MgPd₅Cd₂ (space group I4/mmm) by PBEsol => electronic density of states near the Fermi level (within about 0.2 eV) 0.215 states/eV per atom, Hill-averaged shear modulus GH 45.77 GPa, VRH Young's modulus 124.2 GPa, C11 212.4 GPa, C12 80.59 GPa, C13 138.3 GPa
Ir₂Cu (space group P2/m) by EV93 => electronic density of states near the Fermi level (within about 0.2 eV) 1.161 states/eV per atom
ZrCuAl (space group Imma) by r2SCAN => electronic density of states near the Fermi level (within about 0.2 eV) 1.097 states/eV per atom
α-diplatinum silicide, +2.4% biaxial strain in the (100) plane by r2SCAN => electronic density of states near the Fermi level (within about 0.2 eV) 0.235 states/eV per atom, mean Fermi velocity ⟨vF⟩ 11.48 10⁵ m/s, ΔE vs. the undeformed cell 12.48 meV/atom, mean biaxial stress (tension positive) 4.848 GPa
Ta₂Nb₃Pt (space group Cmmm) by HSE06 => electronic density of states near the Fermi level (within about 0.2 eV) 0.656 states/eV per atom, Hill-averaged shear modulus GH 65.29 GPa, VRH Young's modulus 177.7 GPa, ν_VRH 0.361, longitudinal sound velocity vl (polycrystalline) 4.739 km s⁻¹, speed of sound (shear waves, polycrystal) 2.210 km s⁻¹
MnIr₂Zn (space group P4/mmm) by LDA (VWN) (remark: not the ground state) => electronic density of states near the Fermi level (within about 0.2 eV) 0.849 states/eV per atom, mean Fermi velocity ⟨vF⟩ 4.004 10⁵ m/s, maximum local spin moment 0.000 μB
Ti₂Fe₃Al (space group P4/mmm), on the lattice of V2Fe3Al by WC (remark: doubtful: the average over energy may be far from the value at the Fermi level itself, and can even change the other way) => electronic density of states near the Fermi level (within about 0.2 eV) 0.857 states/eV per atom
La3BiSe2 (space group P-3m1), +1% biaxial strain in the (0001) plane by r2SCAN => electronic density of states near the Fermi level (within about 0.2 eV) 0.493 states/eV per atom, ΔE vs. the undeformed cell 1.742 meV/atom, mean biaxial stress (tension positive) 0.886 GPa